| compound | space group | functional | result |
|---|---|---|---|
| K3Ba2NpO6 | C2/m | r2SCAN | Np-projected spin moment magnitude from a calculation with spin-orbit coupling 1.71 μ_B; total spin magnetization with SOC 1.87 μB per formula unit |
| Ag2V2O7 | C2/m | r2SCAN | 4d orbital population per Ag atom (occupied states) 9.4; mean energy of the filled silver 4d states measured from the valence band edge -2.76 eV; 3d orbital population per V atom (occupied states) 2.9; mean energy of the filled vanadium 3d states measured from the valence band edge -3.81 eV; 2p orbital population per O atom (occupied states) 4.8; mean energy of the filled oxygen 2p states measured from the valence band edge -3.06 eV |
| Ga$_{4}$Zn$_{3}$PtLa$_{2}$ | P$\bar{4}$m2, No. 115 | r2SCAN | 3d orbital population per Zn atom (occupied states) 9.9; centre of gravity of the occupied Zn 3d states with respect to the Fermi energy -7.55 eV; 4s orbital population per Ga atom (occupied states) 1.3; centre of gravity of the occupied Ga 4s states with respect to the Fermi energy -6.49 eV; 4p orbital population per Ga atom (occupied states) 2.6; centre of gravity of the occupied Ga 4p states with respect to the Fermi energy -2.75 eV |
| Bi$_{2}$Ca$_{2}$Sr$_{2}$S | I4/mmm, No. 139 | r2SCAN+rVV10 | electron DOS mass m$_{de}$ 0.35 m0; 300 K effective density of conduction-band states N$_{C}$ 5.1e+18 per cm³; energy separation to the next conduction band 0.21 eV; hole effective mass m$_{h}$* 0.43 m0; hole DOS mass m$_{dh}$ 0.75 m0; effective DOS N$_{v}$ (T = 300 K) 1.6e+19 per cm³ |